{"compound": "reconstructed clean C54-TiSi2(001) after adsorption of 3.8 S per nm²", "system": "periodic surface cell, 1.57 nm² in area", "method": "r2SCAN+rVV10", "remark": "a rebuilt layer, which a real surface needn't reach; from a provisional projection", "mean ICOHP of the intact back bonds to Si, Ti before the modification (surface Si bonded to 1 S of the added atoms) [eV]": -2.76, "mean ICOHP of the intact back bonds to Si, Ti after the modification (surface Si bonded to 1 S of the added atoms) [eV]": -2.39}